First-principles data

At the transition-state theory on rev-vdW-DF2//r2SCAN+rVV10 level, the reaction Ru(tmm)(CO)3 → Ru(tmm)(CO)2* + CO (Ru(tmm)(CO)3 = tricarbonyl(trimethylenemethane)ruthenium) at a full inhibitor layer of aniline (bound by aniline → aniline*; 3.3 per nm²), less one molecule per cell, on HfO₂ (amorphous, 6.7 surface F per nm²) (A = 1.19 nm², P = 10 Pa) (remark: not checked against measurements; one patch of a glass that a learned potential made; the slab has a lower form; with estimated vibrations) shows a log10(net TOF / s⁻¹) at 150 °C, without competing reactions of -17.5, a log10(net TOF / s⁻¹) at 250 °C, without competing reactions of -14.4 and a log10(net TOF / s⁻¹) at 350 °C, without competing reactions of -12.2.

According to transition-state theory on optB88-vdW//r2SCAN+rVV10, the reaction O-H* + GaMe3 → O-GaMe2* + CH4 (GaMe3 = trimethylgallium) at a full inhibitor layer of (dimethylamino)trimethylsilane (bound by SiMe3(NMe2) + H* → SiC3H9* + C2H7N; 2.8 per nm²) on a-SiO₂ with an OH site density of 4.1 sites/nm² (A = 1.45 nm², P = 10 Pa) (remark: not checked against measurements; one patch of a glass that a learned potential made; the slab has a lower form; with estimated vibrations) has a log10(net TOF / s⁻¹) at 150 °C, without competing reactions of -14.7, a log10(net TOF / s⁻¹) at 250 °C, without competing reactions of -12.5 and a log10(net TOF / s⁻¹) at 350 °C, without competing reactions of -10.9.

According to transition-state theory on optB88-vdW//r2SCAN+rVV10, the reaction [C4H9S]* + WOCl4 → Cl* + [C4H9S]WOCl3 at a full inhibitor layer of butanethiol (bound by BuSH → C4H9S* + ½ H2; 6.1 per nm²), less one molecule per cell, on bare tungsten(110) (A = 1.48 nm², P = 10 Pa) (remark: not checked against measurements; from a constrained structure, not a true saddle; the adsorbed precursor is ionized, so this holds only at about one per cell; the reference layer relaxed to a lower form; the top may be a constrained point on the way into the layer; with estimated vibrations) has a log10(net TOF / s⁻¹) at 250 °C, without competing reactions of -8.0, a log10(net TOF / s⁻¹) at 400 °C, without competing reactions of -2.9 and a log10(net TOF / s⁻¹) at 550 °C, without competing reactions of -1.3.

According to transition-state theory on optB88-vdW//r2SCAN+rVV10, the reaction Co(C5H5)* + H2 → CoH* + CpH on TiN(111), with a full layer of O in the places of the next N, and H on one O in three, carrying the product of O-H* + CoCp2 → O-Co(C5H5)* + CpH (0.93 nm² cell, gas at 10 Pa) (remark: not checked against measurements; the precursor's own reaction is doubtful; the reference surface isn't in its lowest form) has a log10(net TOF / s⁻¹) at 150 °C, without competing reactions of -14.5, a log10(net TOF / s⁻¹) at 250 °C, without competing reactions of -12.4, a log10(net TOF / s⁻¹) at 350 °C, without competing reactions of -9.3 and a log10(net TOF / s⁻¹) at 450 °C, without competing reactions of -7.1.